Calculated properties

HSE06 run on α-aluminum fluoride [R-3c], K_Al (remark: this charge state isn't settled) finished: distance from the K atom to its nearest neighbour, F (charge -1) = 2.25 Å, displacement of the K atom from the lattice site (charge -1) = 0.23 Å, distance from the K atom to its nearest neighbour, F (charge -2) = 2.27 Å, displacement of the K atom from the lattice site (charge -2) = 0.01 Å